First-principles data

interstitial F in amorphous Ga-Zn-O with an Ga/Zn atomic ratio of 5/1, EF = E_CBM, μ = ½E(F2); HISS (remark: a learned potential made the glass; not checked against measurements); formation energy standard deviation among defect sites, charge -1 0.18 eV
interstitial O in amorphous InGaZnO4 (cooled at 3 K/ps), Fermi level at the conduction band minimum, against ½O2; HSE06 (relaxed in HSE06) (remark: a learned potential made the glass; not checked against measurements, and a related check on crystals missed); formation energy standard deviation among defect sites, charge -1 0.20 eV; formation energy standard deviation among defect sites, charge -2 0.33 eV